Calculated properties

optB88-vdW//rev-vdW-DF2 run on the reaction Co(iPr-dad)2* → Co(iPr-dad)* + iPr-dad* on Co/Si-terminated CoSi(100) precovered with 2.6 CH3 per nm², 1.56 nm² cell, iPr-dad: 1,4-diisopropyl-1,4-diazabutadiene (remark: the same calculation in rev-vdW-DF2 missed its lab check on clean surfaces' barriers; the program warned about an electronic state; no saddle, and the path may rise further) finished: top of the proposed energy profile, referenced to the adsorbed reactant = 1.61 eV
harmonic transition-state theory on rev-vdW-DF2 run on reaction NiCl2* + Si* → NiCl* + SiCl* on the Ni(111) surface (remark: this method missed its lab check on barriers; the saddle is only one stage's, and another may be higher; DFT didn't follow the whole path) finished: log10 of the reverse reaction rate per site in s⁻¹ at unit coverages and 300 °C = 12.2
LAK on r2SCAN geometries run on amorphous Ga-Zn oxide (Ga:Zn = 2:1), O atom (bonded to 1 Ga and 3 Zn; 3.09 Å from the defect) at an O vacancy with one H 2.2 Å away (charge -1; as H on metal; the missing O was bonded to 2 Ga and 1 Zn; the metals nearest to the vacant site are Ga at 1.2 Å, Zn at 1.9 Å, Ga at 2.4 Å, Ga at 2.7 Å and Zn at 3.1 Å) (remark: such values missed their lab check; a learned potential made the glass; metals trap two of the electrons) finished: ¹⁷O quadrupole coupling constant (C_Q) = -1.68 MHz
r2SCAN+rVV10 run on GaEt3 adsorbed on amorphous Al2O3 with 7.2 F per nm², non-dissociative adsorption, θ = 0.90 nm⁻² (remark: not checked against measurements; one small patch, and a learned potential made the glass; the surface is metastable, as it has a lower form; a bond of the surface opens) finished: adsorption energy, negative when adsorption is favourable = -1.10 eV
HSE06 ΔSCF on r2SCAN geometries run on amorphous In-Ga mixed oxide with a molar In-to-Ga ratio of 1:2, Ga atom (with a share of the trapped electrons; neighbours O at 1.86, 1.88 and 1.90 Å; nearest metal In at 2.50 Å; 2.56 Å from the defect) at interstitial H (charge -1; as a hydroxyl; nearest metals Ga at 2.3 Å, Ga at 2.4 Å, Ga at 2.6 Å, Ga at 3.0 Å and In at 3.3 Å) (remark: not checked against measurements; a learned potential made the glass; metals trap two of the electrons, and in HSE06 such forms are almost never as stable as charge +1; without the cell's charged background, about 0.2 eV higher per unit of positive charge) finished: Ga 2p BE shift vs. mean Ga BE of the defect-free film = -0.20 eV
optB88-vdW//rev-vdW-DF2 run on decomposition of surface-bound MoOCl4 to surface-bound MoCl4 and O on Mo(321) with 7.2 coadsorbed Cl atoms per nm², surface cell area 1.11 nm² (remark: the same calculation in rev-vdW-DF2 missed its lab check on clean surfaces' barriers; the layer rearranges into a higher form than its reference, and a lower one may exist; any barrier to entering the layer is left out; further bonds break past the saddle) finished: ETS relative to the gas-phase reactant = -2.51 eV
r²SCAN run on In-Ga-Zn oxide (amorphous, 3:2:1 metal atomic ratio), Ga atom (bonded to 4 O at 1.82 to 1.88 Å), non-defective cell, melt-quench realization 6 (remark: such values missed their lab check; a learned potential made the glass; the sign means little, as η is near 1) finished: ⁷¹Ga QCC (C_Q) = 15.1 MHz, asymmetry parameter η of the electric field gradient tensor = 0.95
HSE06 on r2SCAN geometries run on amorphous In-Ga-Zn oxide (In:Ga:Zn = 4:1:1), In atom (bonded to 6 O; 3.95 Å from the defect) at an O vacancy (charge 0; the missing O was bonded to 3 In; nearest metals In at 1.5 Å, In at 2.3 Å, In at 2.8 Å, In at 3.8 Å and In at 3.9 Å) (remark: such values missed their lab check, which had only other elements; a learned potential made the glass; includes a lasting rearrangement of the glass) finished: quadrupole coupling constant C_Q of ¹¹⁵In = -102 MHz
r2SCAN+rVV10//rev-vdW-DF2 run on the reaction HN(CH3)2* → N(CH3)2* + H* on Al-terminated γ-TiAl(110) precovered with 8.8 C per nm², 1.37 nm² cell (remark: the same calculation in rev-vdW-DF2 missed its lab check on clean surfaces' barriers; the layer has a lower arrangement that the search missed; the surface itself rearranges; counts from the reactant's rearranged layer; may include a further rebuilding of the surface; the layer is metastable; the slab's lower magnetic state isn't used) finished: change in transition-state energy from the clean surface, with both energies relative to the gas = -1.36 eV
transition-state theory with Eckart tunneling on ωB97M-V//ωB97X-D3(BJ) run on the gas-phase silylation Rh(EtCp)(cod) + SiH4 → Rh(SiH3)(cod) + EtCpH, EtCpH: 1-ethylcyclopentadiene, cod: 1,5-cyclooctadiene (remark: not checked against measurements; part of the path wasn't followed, so the barrier may be higher; a lower saddle may exist) finished: base-10 logarithm of the high-pressure-limit probability of reaction per collision at 100 °C = -24.5, base-10 logarithm of the high-pressure-limit probability of reaction per collision at 200 °C = -20.1, base-10 logarithm of the high-pressure-limit probability of reaction per collision at 300 °C = -17.2, base-10 logarithm of the high-pressure-limit probability of reaction per collision at 400 °C = -15.2
r²SCAN run on zirconium nitride (ZrN) [Fm-3m, No. 225], under [210] uniaxial tensile stress finished: transverse strain ε_[001] under an applied tensile strain of 1% = -0.1 %, transverse strain ε_[001] under an applied tensile strain of 2.5% = -0.4 %, transverse strain ε_[001] under an applied tensile strain of 5% = -0.7 %, transverse strain ε_[001] under an applied tensile strain of 7.5% = -1.1 %, transverse strain ε_[001] under an applied tensile strain of 10% = -1.5 %, transverse strain ε_[001] under an applied tensile strain of 12.5% = -1.8 %
r2SCAN+rVV10 run on a shorted capacitor of tetragonal (P4mm) BaTiO3 (001) on SrO-ended SrRuO3(001) and under SrO-ended SrMoO3(001), 17 cation planes thick, ending in TiO2, cubic perovskite SrRuO3 and cubic perovskite SrMoO3 strained to fit the film, abrupt single-domain model, polarized away from the top interface (remark: not checked against measurements; a band edge is near the Fermi level in r2SCAN+rVV10, so carriers may spill into the film) finished: Pz(E = 0) of the mid-film structure = 31.8 μC/cm2
HSE06 on r2SCAN+rVV10 geometries run on 2H-MoTe2 (P63/mmc) with Sb on 2.08% of the Te sites (5.4×10²⁰ cm⁻³), bulk layered crystal, periodic array of neutral dopants, at the undoped r2SCAN+rVV10 lattice, no spin-orbit coupling (remark: not checked against measurements) finished: energy of the VBM above the Fermi level for the undoped host at the same hole concentration, assuming rigid bands = 0.141 eV, rigid-band density of states at the Fermi level of the undoped host at the same hole concentration = 7.5e+21 per eV per cm³
r2SCAN+rVV10 run on bare anatase TiO2(001) surface, etch step CH3Cl(g) → CH3 (on 1 O) + Cl (on 1 Ti), with the surface's Ti-O parted (CH3Cl breaking its C-Cl bond), 1.28 nm² surface cell (remark: not checked against measurements; the surface is metastable, as it has a lower form) finished: activation barrier relative to the adsorbed state = 0.84 eV, ETS relative to the separated reactants = 0.21 eV, Ea,rev = 1.70 eV
CCSD(T)//ωB97X-D3(BJ) run on the gas-phase dissociation NbF5(OH2) → NbF4(OH2) + F (remark: not checked against measurements) finished: BDE(0 K) = 5.42 eV
PBEsol on HSE06 geometries run on SiO2 on Si3N4, O vacancy (charge 0; 0.3 Å into the amorphous Si3N4 from the interface; nearest its centre are Si at 1.2 Å, Si at 1.5 Å and O at 2.0 Å) in a stack (remark: atoms' shifts narrowly missed their lab check; one small model of the interface) finished: change in initial-state Si 2p binding energy caused by the defect at one atom 1.2 Å from its centre = -0.20 eV, change in initial-state Si 2p binding energy caused by the defect at one atom 1.5 Å from its centre = -0.13 eV, change in initial-state O 1s binding energy caused by the defect at one atom 2.0 Å from its centre = 0.11 eV, change in initial-state O 1s binding energy caused by the defect at one atom 2.5 Å from its centre = 0.02 eV, change in initial-state N 1s binding energy caused by the defect at one atom 2.5 Å from its centre = 0.04 eV, change in initial-state N 1s binding energy caused by the defect at one atom 2.6 Å from its centre = -0.18 eV